DFT results

| Compound | Case | Theory | Remark | Result |
|---|---|---|---|---|
| amorphous InGaZnO4 quenched at 270 K/ps | Ga atom (with a share of the trapped electrons; neighbours O at 1.86, 1.87 and 1.88 Å; nearest metal Zn at 2.54 Å; 1.76 Å from the defect) at an O vacancy (charge 0; the missing O was bonded to 2 Ga and 1 Zn; nearest metals Zn at 1.6 Å, Ga at 1.8 Å, Ga at 1.8 Å, Zn at 3.2 Å and In at 3.4 Å) | LAK on r2SCAN geometries | such values missed their lab check; a learned potential made the glass | quadrupole coupling C_Q of ⁷¹Ga -15.5 MHz; field-gradient asymmetry η 0.61 |
| aqueous-phase Si–O bond scission in the SiO2 model cluster Si(OSiH3)F2-OSiH3 by H2O with the assistance of F⁻ | microsolvated by 3 extra waters, 1 mol/L etchant, associative route | r2SCAN-D4/SMD//B3LYP-D4 | this method missed its lab check | Gibbs energy of the product complex relative to the separated reactants (25 °C) 16.1 kJ/mol |